Calculated properties

Formula	Space group	Method	Minimum Pd–In interatomic distance [Å]	Minimum Pd–Sn interatomic distance [Å]
PdInSn	F4̄3m	r2SCAN meta-GGA	2.78	2.78